Calculations on Ga<sub>Al</sub> in Al<sub>2</sub>CuIr (#225) (1/16 substitution) with SG4 yield a N(E) within ~0.4 eV of E<sub>F</sub> of 0.376 states/eV per atom. Calculations on InSb<sub>5</sub>Te<sub>9</sub> (#8) with rVV10 yield a N(E) within ~0.4 eV of E<sub>F</sub> of 0.243 states/eV per atom. Calculations on Li<sub>Ga</sub> (site 1 of 3) in Ga<sub>4</sub>AuPd<sub>3</sub>Sr<sub>2</sub> (#115) (1/16 substitution) with r2SCAN yield a N(E) within ~0.4 eV of E<sub>F</sub> of 0.467 states/eV per atom. With PBEsol+SOC, we obtain for gamma′-AlPt<sub>3</sub> a N(E) within ~0.4 eV of E<sub>F</sub> of 0.596 states/eV per atom. Calculations on Ta<sub>Hf</sub><sup>0</sup> (site 1 of 2) in Mo<sub>3</sub>Ta<sub>3</sub>Hf<sub>2</sub>C<sub>8</sub> (#1) (32-atom simulation cell) with HSEsol (remark: doubtful: the cells may differ in a second way, such as a distortion that only some of them made, so their differences needn't come from the stated change) yield a N(E) within ~0.4 eV of E<sub>F</sub> of 0.205 states/eV per atom. Calculations on Ga<sub>2</sub>InAu<sub>2</sub> (#194) with r2SCAN yield a N(E) within ~0.4 eV of E<sub>F</sub> of 0.310 states/eV per atom. Calculations on P<sub>C</sub> (site 2 of 2) in Ti<sub>8</sub>C<sub>3</sub>N<sub>4</sub> (#12) (1/6 substitution) with HSE06 yield a N(E) within ~0.4 eV of E<sub>F</sub> of 0.270 states/eV per atom. With PBEsol, we obtain for Sn<sub>Al</sub> in AlRu<sub>2</sub>Nb (#225) (1/8 substitution) a N(E) within ~0.4 eV of E<sub>F</sub> of 0.283 states/eV per atom.